First-principles data

formula	case	method	remark	Si–O distance (attacked atom to the molecule's O) [Å]
amorphous SiCN:H with a hydrogen content of 39 at.% (simulation cell Si36N22C28H54)	reaction Si-H + CH3OH → Si-OCH3 + H2 of one molecule with one Si-H bond, at one 1.49 Å bond picked for a low product, with the attacked Si bonded to 1 H, 1 N and 2 C, and the leaving H to 1 Si, in the product	r2SCAN+rVV10	the glass is a bond-switching model	1.65
silicon-rich hydrogenated amorphous silicon nitride (SiN:H) with 13% H (modelled as Si52N56H16)	reaction Si-H + H2O → Si-OH + H2 of one molecule with one Si-H bond, at one 1.49 Å bond picked for a low transition state, with the attacked Si bonded to 1 H, 2 N and 1 Si, and the leaving H to 1 Si, in the product	r2SCAN+rVV10	the glass is a bond-switching model	1.66
organosilicate glass (SiCOH) in porous form (methyl:Si = 2:3, cell formula Si27C18O45H54)	reaction Si-CH3 + H2O → Si-OH + CH4 of one molecule with one Si-CH3 bond, after the molecule has cleaved one typical 1.84 Å bond between the attacked Si center with 3 O and 1 C ligands and a leaving C connected to 3 H and 1 Si at 111, 111 and 111 degrees to that bond	r2SCAN+rVV10	the glass is a bond-switching model	1.62
a-SiC:H with 42 at.% H (modeled as Si40C44H60)	reaction Si-H + H2O → Si-OH + H2 of one molecule with one Si-H bond, at one 1.48 Å bond picked as typical, with the attacked Si bonded to H at 1.48, C at 1.85, C at 1.87 and C at 1.89 Å, and the leaving H to 1 Si, in the product	r2SCAN+rVV10	the glass is a bond-switching model	1.66